Task: estimate the r²SCAN + T-matrix and Boltzmann transport result for a Pt-for-Si substitution in 4H-SiC (4H polytype, hexagonal (h) Si site, charge +2, no free-carrier scattering, 1e20 defects/cm³) (remark: this method missed its lab check on dopants that give free carriers; the defect's scattering is probably a little low).
Answer: mode-averaged phonon-defect scattering rate at 2 THz with only the interatomic force constants (IFCs) perturbed 0.093 ns⁻¹, mode-averaged phonon-defect scattering rate at 3 THz with only the interatomic force constants (IFCs) perturbed 0.49 ns⁻¹, mode-averaged phonon-defect scattering rate at 4 THz with only the interatomic force constants (IFCs) perturbed 1.7 ns⁻¹, mode-averaged phonon-defect scattering rate at 6 THz with only the interatomic force constants (IFCs) perturbed 15 ns⁻¹, mode-averaged phonon-defect scattering rate at 8 THz with only the interatomic force constants (IFCs) perturbed 120 ns⁻¹ and mode-averaged phonon-defect scattering rate at 12 THz with only the interatomic force constants (IFCs) perturbed 69 ns⁻¹